First-principles data

With DFT (r2SCAN), we obtain for La4AgIn12 [Im-3m, No. 229] an average QTAIM atomic volume of La of 24.6 Å3, an average QTAIM atomic volume of Ag of 23.3 Å3 and an average QTAIM atomic volume of In of 27.3 Å3.
Calculations on Ca3In5Br12 [P-62m] with r2SCAN+rVV10 yield a ρλ along the worst axis of 271 ×10⁻¹⁶ Ω m².
With r2SCAN+rVV10, we obtain for LaAgSn2Se4 [P2/m] an electron density-of-states effective mass of 0.41 m₀, an effective density of states in the conduction band at room temperature of 6.7e+18 cm⁻³, an energy separation to the next conduction band of 0.28 eV, an effective mass (holes) of 0.36 m₀, a mdh* of 1.3 m₀ and a NV (300 K) of 3.7e+19 cm⁻³.
With r2SCAN+rVV10, we obtain for GeAsTe3 [P21/m, No. 11] a rigidity modulus of 15.5 GPa, a Young's modulus of 40.4 GPa, a Poisson coefficient of 0.30, a calculated density of 6.15 g/cm3, a K of 32.2 GPa and a universal anisotropy factor AU of 1.1.